Within HSE06 on r2SCAN geometries, an In atom (neighbours O at 2.05, 2.12, 2.13 and 2.42 Å; nearest metal Zn at 2.83 Å; 2.08 Å from the defect) with the most spin in its sphere at an O vacancy (charge +1; the missing O was bonded to 1 In, 1 Ga and 1 Zn; nearest metals Zn at 1.9 Å, In at 2.1 Å, Ga at 2.1 Å, Ga at 3.1 Å and Zn at 3.7 Å) in amorphous InGaZnO4 of low density (4.75 g/cm³) (remark: not checked against measurements; a learned potential made the glass; this method's Ga and In couplings were 30 to 70% too small in two measured radicals; the isotropic part lacks core polarization; this form is never the stable one in HSE06) is found to have an isotropic hyperfine constant A$_{iso}$ of ¹¹⁵In of 4990 MHz, a ¹¹⁵In HFCC (smallest-magnitude principal component) of 4888 MHz, a ¹¹⁵In HFCC (intermediate-magnitude principal component) of 4892 MHz and a principal hyperfine parameter A$_{ii}$ of ¹¹⁵In (largest in magnitude) of 5191 MHz.